ordered Sr0.5Ca0.5TiO3 [I-42m], -1.2% biaxial strain in the (001) plane / r²SCAN / strain energy 3.440 meV per atom / mean biaxial stress (tension positive) -4.040 GPa
ordered Ta0.5Nb0.5Co2 [R-3m], +4.5% biaxial strain in the (0001) plane, other dimensions held / GGA-PBEsol (remark: doubtful) / strain energy 81.41 meV per atom
Ga3P2As [P3m1], +0.75% uniaxial strain along [0001] / GGA-PBEsol / strain energy 0.513 meV per atom / uniaxial stress (+ tensile, − compressive) 1.085 GPa
lithium bismuthide [P63/mmc], +2.4% uniaxial strain along [11-20], other dimensions held / GGA-PBEsol / strain energy 1.994 meV per atom / uniaxial stress (+ tensile, − compressive) 1.510 GPa
Cs2InSbBr6 [Fm-3m], -3% biaxial strain in the (111) plane, other dimensions held / r²SCAN / strain energy 8.431 meV per atom / mean biaxial stress (tension positive) -1.238 GPa
Ba3HfZr2O9 [Cmmm], -1% biaxial strain in the (001) plane / GGA-PBE / strain energy 3.475 meV per atom / mean biaxial stress (tension positive) -3.530 GPa
epsilon-iron monosilicide [P213], +1% biaxial strain in the (111) plane / GGA-PBEsol / strain energy 3.228 meV per atom / mean biaxial stress (tension positive) 4.882 GPa
Sn5SiGe6 [P3m1], -3% biaxial strain in the (11-20) plane, other dimensions held / GGA-PBEsol (remark: doubtful) / strain energy 22.40 meV per atom
In3GaTe4, sheet, +1.5% biaxial strain in its plane / GGA-PBE / strain energy 2.466 meV per atom / mean in-plane stress (σ_xx + σ_yy)/2 (negative in compression) 0.783 N/m
CrNi3 [R-3m], -2.4% biaxial strain in the (0001) plane / MEAM (force field) / strain energy 17.16 meV per atom / mean biaxial stress (tension positive) -11.03 GPa
La2YAl3O9 [P-3m1], -0.8% uniaxial strain along [11-20] / SevenNet-l3i5 (machine-learned potential) / strain energy 0.671 meV per atom / uniaxial stress (+ tensile, − compressive) -2.494 GPa
ordered K0.5Li0.5TaO3 [R3], +1.5% biaxial strain in the (0001) plane, other dimensions held / GGA-PBEsol / strain energy 2.419 meV per atom / mean biaxial stress (tension positive) 2.864 GPa
NiCu2Al [Cmmm], +1.5% biaxial strain in the (010) plane / PET-OMat-S (machine-learned potential) / strain energy 0.472 meV per atom / mean biaxial stress (tension positive) 0.328 GPa
Cu3HgC [Pm-3m], +2.4% biaxial strain in the (001) plane / MACE-MPA-0 (machine-learned potential) / strain energy 8.408 meV per atom / mean biaxial stress (tension positive) 4.184 GPa
ordered Hf0.5Zr0.5O2 [Pc], +2.4% uniaxial strain along [010] / MACE-MPA-0 (machine-learned potential) / strain energy 5.379 meV per atom / uniaxial stress (+ tensile, − compressive) 5.886 GPa
ordered Si0.5Ge0.5 [P-3m1], -4.5% uniaxial strain along [0001], other dimensions held / GFN1-xTB (tight binding) / strain energy 23.16 meV per atom / uniaxial stress (+ tensile, − compressive) -7.344 GPa
PtSSe, two-dimensional (2D) nanosheet, +3% biaxial strain in its plane / GGA-PBEsol / strain energy 20.95 meV per atom / mean in-plane stress (σ_xx + σ_yy)/2 (negative in compression) 2.870 N/m
BaSrTi2O6 [Cm], +1.6% biaxial strain in the (010) plane / GGA-PBEsol / strain energy 5.200 meV per atom / mean biaxial stress (tension positive) 4.223 GPa
ordered Ga0.875Al0.125Sb [Pmm2], -0.8% biaxial strain in the (001) plane / GGA-PBEsol / strain energy 1.069 meV per atom / mean biaxial stress (tension positive) -0.694 GPa
Na2BiSbO6 [R3], +0.5% biaxial strain in the (0001) plane / GGA-PBE / strain energy 0.405 meV per atom / mean biaxial stress (tension positive) 1.135 GPa
ordered Cd0.5Zn0.5O [P-4m2], +1.5% uniaxial strain along [100] / revPBE+D3 / strain energy 0.708 meV per atom / uniaxial stress (+ tensile, − compressive) 0.849 GPa
CdInAlO4 [Imma], +4.5% biaxial strain in the (001) plane / MACE-MPA-0 (machine-learned potential) / strain energy 20.67 meV per atom / mean biaxial stress (tension positive) 5.783 GPa
AlB5N3P3 [Cm], -0.8% biaxial strain in the (001) plane / PBE+D3(BJ) / strain energy 1.244 meV per atom / mean biaxial stress (tension positive) -2.007 GPa
Ti3AlN [Pm-3m], -0.75% biaxial strain in the (001) plane / GGA-PBEsol / strain energy 0.739 meV per atom / mean biaxial stress (tension positive) -1.282 GPa